Computed values

Task: estimate the ΔSCF r²SCAN with Berry-phase dipoles result for the neutral OV center in 3C-SiC with two Ge cap atoms under (−0.5, −0.5, −1.5)% strain.
Answer: linear Stark dipole along the z axis -0.443 D